Crystal	Case	Theory	Remark	Harmonic O–H bond-stretching wavenumber [cm^-1]	R_O-H [Å]	net Bader charge of H [e]
H_i in amorphous InGaZnO4 with a low mass density of 5.53 g/cm³	in charge state -1, bonded as H–O(Zn)2 with O–Zn distances 1.93, 1.98 Å, next O 2.01 Å from H	r2SCAN	a learned potential made the glass; this method's wavenumbers just missed their lab check	3576	0.973	0.59